DFT results

## Zr2Fe2GeSb [I-42d]
MACE-MPA-0 (machine-learned potential) results
energy of formation: -0.41 eV per atom

## SbAlPAs [Cm, no. 8]
vdW-DF2 results
remark: doubtful: it includes the strain energy of another functional's geometry
energy of formation: -0.12 eV per atom

## rubidium lanthanum rhenium nitride Rb₂LaReN₄ [I4̄, no. 82]
PBEsol results
energy of formation: -0.63 eV per atom

## Ca2AgBiSe4 [P2/m]
LDA results
energy of formation: -1.09 eV per atom

## Fe3Pb [P63/mmc]
MS-PBEl results
remark: doubtful: it includes the strain energy of another functional's geometry
energy of formation: 0.21 eV per atom

## rhodium gallium germanide Rh₂Ga₂Ge [P3̄m1, no. 164]
MACE-MPA-0 (machine-learned potential) results
energy of formation: -0.53 eV per atom

## alpha-PbO2-type TiO₂
PBEsol results
energy of formation: -3.15 eV per atom
measured: TiO2 (phase not stated): formation enthalpy -944.7 kJ/mol (298 K)

## cadmium chromium vanadium oxide CdCr₂VO₆ [R3, no. 146], 12% unlike-species pairs, R3 ordering
SOGGA11 results
remark: doubtful: it includes the strain energy of another functional's geometry
energy of formation: -1.46 eV per atom

## Fe-Cu compound Fe₃Cu₅ [P2/m, no. 10]
MACE-MPA-0 (machine-learned potential) results
energy of formation: 0.16 eV per atom

## Hf-Ta-Nb-Ru compound HfTa₃Nb₂Ru₆ [P4mm, no. 99]
BEEF-vdW results
energy of formation: -0.36 eV per atom

## Ni2AuIn4 [R-3m]
HSE06 results
energy of formation: -0.17 eV per atom

## Co3Ir [Immm]
r2SCAN results
energy of formation: -0.01 eV per atom

## Ag2CeN2 [P-3m1]
RPA@r²SCAN results
energy of formation: -0.24 eV per atom

## Fe₂ScYCGe₂ [Cm, no. 8]
r2SCAN results
energy of formation: -0.52 eV per atom

## Mg2RuPdZn [Imm2]
SOGGA11 results
energy of formation: -0.19 eV per atom

## zinc tin sulfide ZnSnS [P2₁/m, no. 11]
r2SCAN results
remark: doubtful: it includes the strain energy of another functional's geometry
energy of formation: -0.14 eV per atom

## Sc3Fe2Cu6Ni [R-3m]
PET-OMat-S (machine-learned potential) results
energy of formation: -0.15 eV per atom

## V-Fe compound VFe₃ [I4/mmm, no. 139]
PBEsol results
remark: doubtful
energy of formation: -0.04 eV per atom

## HfSTe [R-3m]
PET-MAD-S 1.6 (machine-learned potential) results
remark: doubtful: it includes the strain energy of another functional's geometry
energy of formation: -1.40 eV per atom

## cobalt germanide CoGe₂ [C2/m, no. 12]
r2SCAN results
energy of formation: 0.02 eV per atom

## MgTiZnGa [Pmmm]
r2SCAN results
energy of formation: -0.29 eV per atom

## In3AlN3As [P3m1]
PET-OMat-S (machine-learned potential) results
energy of formation: -0.12 eV per atom

## Nb-Mn-Ga compound NbMnGa [P6₃/mmc, no. 194]
HSE06 results
remark: doubtful: it includes the strain energy of another functional's geometry
energy of formation: -0.17 eV per atom

## Hg₃Mg₃Se₄Te₂ [P3m1, no. 156]
LDA results
energy of formation: -0.63 eV per atom